Within PET-OMat-S (machine-learned potential), Mg2Be3STe4 (space group R3m) is found to have a VRH shear modulus G of 13.16 GPa, a Young's modulus (Voigt–Reuss–Hill average) of 36.01 GPa, a C11 of 56.41 GPa, a C12 of 43.48 GPa, a C13 of 26.35 GPa and a C33 of 109.7 GPa.
Al2NP (space group P-4m2) was studied in vdW-DF3-opt2, where its VRH shear modulus G equals 64.11 GPa, its Young's modulus (Voigt–Reuss–Hill average) equals 164.0 GPa, its C11 equals 232.0 GPa, its C12 equals 65.53 GPa and its C13 equals 97.69 GPa.
Within PET-OMAD-S (machine-learned potential), Be4SO3 (space group Cm) is found to have a VRH shear modulus G of 104.4 GPa, a Young's modulus (Voigt–Reuss–Hill average) of 257.7 GPa, a largest normal-mode wavenumber at the simulation cell's Brillouin-zone center of 864.4 cm-1, an E_mix (ref. BeO and BeS, both P63mc) of 266.6 meV per atom, a Poisson's ratio (Hill) of 0.234 and a longitudinal sound velocity vl (polycrystalline) of 10.37 km s⁻¹.
Within PBEsol0, CrSbF6 (space group R-3) is found to have a VRH shear modulus G of 19.07 GPa, a Young's modulus (Voigt–Reuss–Hill average) of 36.09 GPa, a C11 of 33.68 GPa, a C12 of -16.97 GPa, a C13 of 10.26 GPa and a C33 of 46.82 GPa.
Within MACE-MPA-0 (machine-learned potential), Ti2AlO (titanium aluminum oxide) (space group P63/mmc) is found to have a VRH shear modulus G of 85.43 GPa, a Young's modulus (Voigt–Reuss–Hill average) of 219.0 GPa, a C11 of 244.6 GPa, a C12 of 103.4 GPa, a C13 of 129.9 GPa and a C33 of 307.9 GPa.
Cd2Si2PSb3 (space group C2) was studied in MACE-MPA-0 (machine-learned potential), where its VRH shear modulus G equals 15.21 GPa, its Young's modulus (Voigt–Reuss–Hill average) equals 41.00 GPa, its largest normal-mode wavenumber at the simulation cell's Brillouin-zone center equals 350.7 cm-1, its Poisson's ratio (Hill) equals 0.348, its longitudinal sound velocity vl (polycrystalline) equals 3.632 km s⁻¹ and its S-wave velocity of the polycrystalline material equals 1.753 km s⁻¹.
SnSi3Ge3C (space group Cm) was studied in GGA-PBEsol, where its VRH shear modulus G equals 45.55 GPa, its Young's modulus (Voigt–Reuss–Hill average) equals 116.3 GPa, its largest normal-mode wavenumber at the simulation cell's Brillouin-zone center equals 623.5 cm-1, its E_mix (ref. SnSi6C and SnGe6C, both Cm) equals 26.52 meV per atom, its Poisson's ratio (Hill) equals 0.277 and its calculated Vickers hardness (empirical relation) equals 6.878 GPa.
Nb3CN2 (space group Amm2) was studied in PET-OMat-S (machine-learned potential), where its VRH shear modulus G equals 148.3 GPa, its Young's modulus (Voigt–Reuss–Hill average) equals 376.6 GPa, its Poisson's ratio (Hill) equals 0.270, its longitudinal sound velocity vl (polycrystalline) equals 7.976 km s⁻¹, its S-wave velocity of the polycrystalline material equals 4.479 km s⁻¹ and its elastic Debye temperature θD equals 649.3 K.
Within PET-OMat-S (machine-learned potential), CaPb2Te3 (space group Immm) is found to have a VRH shear modulus G of 20.59 GPa, a Young's modulus (Voigt–Reuss–Hill average) of 52.37 GPa, a Poisson's ratio (Hill) of 0.272, a longitudinal sound velocity vl (polycrystalline) of 3.136 km s⁻¹, a S-wave velocity of the polycrystalline material of 1.756 km s⁻¹ and an elastic Debye temperature θD of 178.4 K.
Within PET-OMat-S (machine-learned potential), Al4P3As (space group Pmm2) is found to have a VRH shear modulus G of 44.76 GPa, a Young's modulus (Voigt–Reuss–Hill average) of 112.9 GPa, a Poisson's ratio (Hill) of 0.262, a calculated Vickers hardness (empirical relation) of 6.759 GPa, a longitudinal sound velocity vl (polycrystalline) of 7.215 km s⁻¹ and a S-wave velocity of the polycrystalline material of 4.101 km s⁻¹.
Within GGA-PBEsol, K4AuICl2 (space group P2/m) is found to have a VRH shear modulus G of 7.62 GPa, a Young's modulus (Voigt–Reuss–Hill average) of 19.54 GPa, a largest normal-mode wavenumber at the simulation cell's Brillouin-zone center of 149.3 cm-1, a Poisson's ratio (Hill) of 0.282, a longitudinal sound velocity vl (polycrystalline) of 2.765 km s⁻¹ and a S-wave velocity of the polycrystalline material of 1.523 km s⁻¹.
Na3Ir3Se5S (space group Cm) was studied in GGA-PBEsol, where its VRH shear modulus G equals 30.80 GPa, its Young's modulus (Voigt–Reuss–Hill average) equals 79.20 GPa, its largest normal-mode wavenumber at the simulation cell's Brillouin-zone center equals 309.1 cm-1, its E_mix (ref. NaIrS2 and NaIrSe2, both R-3m) equals 5.339 meV per atom, its Poisson's ratio (Hill) equals 0.286 and its longitudinal sound velocity vl (polycrystalline) equals 3.701 km s⁻¹.
Hg3Zn2Se2Te3 (space group Imm2) was studied in GGA-PBEsol, where its VRH shear modulus G equals 17.11 GPa, its Young's modulus (Voigt–Reuss–Hill average) equals 45.99 GPa, its Poisson's ratio (Hill) equals 0.344, its longitudinal sound velocity vl (polycrystalline) equals 3.159 km s⁻¹, its S-wave velocity of the polycrystalline material equals 1.539 km s⁻¹ and its elastic Debye temperature θD equals 167.0 K.
Ir2In2B (iridium indium boride) (space group Immm) was studied in MACE-MPA-0 (machine-learned potential), where its VRH shear modulus G equals 58.39 GPa, its Young's modulus (Voigt–Reuss–Hill average) equals 155.6 GPa, its Poisson's ratio (Hill) equals 0.332, its longitudinal sound velocity vl (polycrystalline) equals 4.260 km s⁻¹, its S-wave velocity of the polycrystalline material equals 2.135 km s⁻¹ and its elastic Debye temperature θD equals 281.8 K.
Rb4HI3 (space group Pm-3m) was studied in PET-OMAD-S (machine-learned potential), where its VRH shear modulus G equals 6.06 GPa, its Young's modulus (Voigt–Reuss–Hill average) equals 15.62 GPa, its largest normal-mode wavenumber at the simulation cell's Brillouin-zone center equals 239.9 cm-1, its Poisson's ratio (Hill) equals 0.289, its longitudinal sound velocity vl (polycrystalline) equals 2.490 km s⁻¹ and its S-wave velocity of the polycrystalline material equals 1.356 km s⁻¹.
Within PET-OMat-S (machine-learned potential), AgIr2Cu intermetallic (space group P4/mmm) is found to have a VRH shear modulus G of 54.13 GPa, a Young's modulus (Voigt–Reuss–Hill average) of 148.3 GPa, a C11 of 305.3 GPa, a C12 of 170.3 GPa, a C13 of 161.5 GPa and a C33 of 189.7 GPa.
Mo2Ga2C (molybdenum gallium carbide) (space group P63/mmc) was studied in PET-OMAD-S (machine-learned potential), where its VRH shear modulus G equals 40.50 GPa, its Young's modulus (Voigt–Reuss–Hill average) equals 110.5 GPa, its C11 equals 179.9 GPa, its C12 equals 74.39 GPa, its C13 equals 117.8 GPa and its C33 equals 323.0 GPa.
La4O4TeS (space group Cmmm) was studied in GGA-PBEsol, where its VRH shear modulus G equals 29.77 GPa, its Young's modulus (Voigt–Reuss–Hill average) equals 78.91 GPa, its Poisson's ratio (Hill) equals 0.325, its longitudinal sound velocity vl (polycrystalline) equals 4.264 km s⁻¹ and its S-wave velocity of the polycrystalline material equals 2.170 km s⁻¹.
Fe2Co2Ni3Pt intermetallic (space group Fmmm) was studied in PET-OMat-S (machine-learned potential), where its VRH shear modulus G equals 95.93 GPa, its Young's modulus (Voigt–Reuss–Hill average) equals 245.7 GPa, its largest normal-mode wavenumber at the simulation cell's Brillouin-zone center equals 293.5 cm-1, its E_mix (ref. FeCoNi2 and FeCoPt2, both P4/mmm) equals -0.090 meV per atom, its Poisson's ratio (Hill) equals 0.281 and its longitudinal sound velocity vl (polycrystalline) equals 5.446 km s⁻¹.
NbTi2SiC4 (space group P3m1) was studied in MACE-MPA-0 (machine-learned potential), where its VRH shear modulus G equals 53.60 GPa, its Young's modulus (Voigt–Reuss–Hill average) equals 144.2 GPa, its C11 equals 229.9 GPa, its C12 equals 116.1 GPa, its C13 equals 111.8 GPa and its C33 equals 260.7 GPa.
YRhAu2 (space group P4/mmm) was studied in PET-OMAD-S (machine-learned potential), where its VRH shear modulus G equals 58.85 GPa, its Young's modulus (Voigt–Reuss–Hill average) equals 155.8 GPa, its C11 equals 212.6 GPa, its C12 equals 103.3 GPa, its C13 equals 121.8 GPa and its C33 equals 206.2 GPa.
Within GGA-PBEsol, CsRbK2Au2Sb2 (space group Pm) is found to have a VRH shear modulus G of 6.61 GPa, a Young's modulus (Voigt–Reuss–Hill average) of 17.54 GPa, a largest normal-mode wavenumber at the simulation cell's Brillouin-zone center of 179.8 cm-1, an E_mix (ref. RbKAuSb and CsKAuSb, both Ama2) of 0.869 meV per atom, a Poisson's ratio (Hill) of 0.327 and a longitudinal sound velocity vl (polycrystalline) of 2.177 km s⁻¹.
Within SevenNet-0+D3(BJ) (machine-learned potential), CaCdSn2O6 (calcium cadmium tin oxide) (space group Imm2) is found to have a VRH shear modulus G of 67.35 GPa, a Young's modulus (Voigt–Reuss–Hill average) of 176.9 GPa, a Poisson's ratio (Hill) of 0.313, a longitudinal sound velocity vl (polycrystalline) of 6.236 km s⁻¹, a S-wave velocity of the polycrystalline material of 3.251 km s⁻¹ and an elastic Debye temperature θD of 464.6 K.
ZnTlAs3O6 (space group R3) was studied in GGA-PBEsol, where its VRH shear modulus G equals 7.82 GPa, its Young's modulus (Voigt–Reuss–Hill average) equals 21.17 GPa, its C11 equals 32.44 GPa, its C12 equals 14.22 GPa and its C13 equals 21.52 GPa.
Within GFN1-xTB (tight binding), Sn7Ge4Si (space group P3m1) is found to have a VRH shear modulus G of 17.53 GPa, a Young's modulus (Voigt–Reuss–Hill average) of 47.45 GPa, a C11 of 75.37 GPa, a C12 of 41.19 GPa, a C13 of 40.30 GPa and a C33 of 93.88 GPa.
LaZrTaO6 (lanthanum zirconium tantalum oxide) (space group P42nm) was studied in SevenNet-l3i5 (machine-learned potential), where its VRH shear modulus G equals 63.35 GPa, its Young's modulus (Voigt–Reuss–Hill average) equals 169.5 GPa, its C11 equals 213.5 GPa, its C12 equals 152.4 GPa, its C13 equals 126.1 GPa and its C33 equals 358.8 GPa.
Sr2Ge (strontium germanide) (space group Fm-3m) was studied in LDA, where its VRH shear modulus G equals 18.36 GPa, its Young's modulus (Voigt–Reuss–Hill average) equals 46.34 GPa, its C11 equals 67.89 GPa, its C12 equals 14.78 GPa and its C44 equals 14.28 GPa.
Within PET-OMAD-S (machine-learned potential), Y2ZrAs3 (space group I4/mmm) is found to have a VRH shear modulus G of 53.81 GPa, a Young's modulus (Voigt–Reuss–Hill average) of 135.4 GPa, a C11 of 158.0 GPa, a C12 of 98.04 GPa, a C13 of 22.71 GPa and a C33 of 236.8 GPa.
HfSnSi2O8 (space group I-4m2) was studied in PET-OMat-S (machine-learned potential), where its VRH shear modulus G equals 94.05 GPa, its Young's modulus (Voigt–Reuss–Hill average) equals 243.7 GPa, its C11 equals 363.8 GPa, its C12 equals 51.05 GPa, its C13 equals 139.4 GPa and its C33 equals 435.9 GPa.
BeZnGe2N4 (space group I-4) was studied in PET-OMat-S (machine-learned potential), where its VRH shear modulus G equals 114.4 GPa, its Young's modulus (Voigt–Reuss–Hill average) equals 281.1 GPa, its C11 equals 271.0 GPa, its C12 equals 116.4 GPa, its C13 equals 126.1 GPa and its C33 equals 276.5 GPa.
CsK2Co3Se6 (cesium potassium cobalt selenide) (space group C2/m) was studied in GGA-PBEsol, where its VRH shear modulus G equals 33.30 GPa, its Young's modulus (Voigt–Reuss–Hill average) equals 84.11 GPa, its largest normal-mode wavenumber at the simulation cell's Brillouin-zone center equals 276.1 cm-1, its E_mix (ref. KCoSe2 and CsCoSe2, both R-3m) equals 7.709 meV per atom, its Poisson's ratio (Hill) equals 0.263 and its longitudinal sound velocity vl (polycrystalline) equals 4.305 km s⁻¹.
Within MACE-MPA-0 (machine-learned potential), ZrAu2Zn intermetallic (space group P4/mmm) is found to have a VRH shear modulus G of 35.01 GPa, a Young's modulus (Voigt–Reuss–Hill average) of 95.65 GPa, a C11 of 138.2 GPa, a C12 of 113.2 GPa, a C13 of 105.2 GPa and a C33 of 148.7 GPa.